Calculated properties

[DD-PBE0 on HSE06 geometries] beta-Ga2O3 (#12), Ga_i–Mg_Ga complex, charge +1, spin 1/2, on the Ga site with 6 O at a mean 2.00 Å, about C1 symmetry, nucleus: O with 3 Ga at 1.82 to 1.84 Å, 1.82 Å from the atom with the most spin (remark: this charge is never the stable one): isotropic hyperfine parameter a for ¹⁷O = -88.5 MHz, uniaxial hyperfine constant b of the oxygen-17 nucleus (A∥ = a + 2b) = -8.09 MHz, quadrupolar coupling constant χ of oxygen-17 = 6.19 MHz, net spin within the atom's Voronoi cell = 0.057 electrons
[r²SCAN on HSE06 geometries] diamond cubic Si, Co_i–Sn_Si complex, charge +1, spin 1, about C2v symmetry, nucleus: Si with 4 Si at 2.35 to 2.39 Å and 1 Co at 2.40 Å, 2.4 Å from the atom with the most spin, mean of 2 alike (remark: the isotropic part lacks core polarization): A_iso(²⁹Si) = -10.9 MHz, ²⁹Si anisotropic HFCC A_aniso (A∥ = A_iso + 2A_aniso) = 1.88 MHz